Simulation summary

rev-vdW-DF2 gives a layer of atomic O on the Al/Ir-terminated IrAl(110) surface (9.8 O atoms/nm²) (remark: this method missed its lab check on pure metals) a mean adsorption energy per O atom (O taken from gaseous H2O minus H2, negative if exothermic) of -0.47 eV. rev-vdW-DF2 predicts that a layer of atomic O on the Rh(111) surface (10.6 O atoms/nm²) (remark: this method missed its lab check on pure metals) has a mean adsorption energy per O atom (O taken from gaseous H2O minus H2, negative if exothermic) of 0.65 eV. rev-vdW-DF2 gives a layer of atomic O on the stepped Ir(211) surface (9.6 O atoms/nm²) (remark: this method missed its lab check on pure metals) a mean adsorption energy per O atom (O taken from gaseous H2O minus H2, negative if exothermic) of 0.63 eV. BEEF-vdW on rescaled rev-vdW-DF2 geometries predicts that a layer of atomic O on the Ru/Si-terminated CsCl-type RuSi(110) surface (5.5 O atoms/nm²) (remark: the same calculation in rev-vdW-DF2 missed its lab check on pure metals; the layer reconstructs the surface, and other reconstructions may be lower) has a mean adsorption energy per O atom (O taken from gaseous H2O minus H2, negative if exothermic) of -0.19 eV. rev-vdW-DF2 gives a layer of atomic O on the Si-terminated Mo3Si(110) surface (4.4 O atoms/nm²) (remark: this method missed its lab check on pure metals) a mean adsorption energy per O atom (O taken from gaseous H2O minus H2, negative if exothermic) of -0.83 eV. RPBE on rescaled rev-vdW-DF2 geometries predicts that a layer of atomic O on the Al/Ni-terminated NiAl(110) surface (5.7 O atoms/nm²) (remark: the same calculation in rev-vdW-DF2 missed its lab check on pure metals; metastable, as a structure with another adatom moved lies lower) has a mean adsorption energy per O atom (O taken from gaseous H2O minus H2, negative if exothermic) of -0.68 eV. RPBE on rescaled rev-vdW-DF2 geometries gives a layer of atomic O on the Ni/Si-terminated NiSi(111) surface (axes b < a < c, 5.2 O atoms/nm²) (remark: the same calculation in rev-vdW-DF2 missed its lab check on pure metals; the layer reconstructs the surface, and other reconstructions may be lower) a mean adsorption energy per O atom (O taken from gaseous H2O minus H2, negative if exothermic) of -0.79 eV.